Calculated properties

compound; symmetry; system; functional; remark; average DOS within approximately ±0.2 eV of the Fermi level [states/eV per atom]
Ag4CuGaAs; P4/mmm; on the lattice of Pd4CuGaAs; r²SCAN; -; 0.286
Al3B2As4Sb; R3m; -; PBEsol; -; 0.119
TiZn2; P-62m; fixed ScZn2 cell; r²SCAN; doubtful: the average over energy may be far from the value at the Fermi level itself, and can even change the other way; 0.634
TaNbSi3C5; P3m1; at 1.5 GPa; r2SCAN+SOC; doubtful: the average over energy may be far from the value at the Fermi level itself, and can even change the other way; 0.310